1. Co4 Ge2 Li1 Zn1 (P4/mmm, #123): RPA@r2SCAN energy of mixing from Co2ZnGe and Co2LiGe in the P4/mmm structure -28.96 meV/atom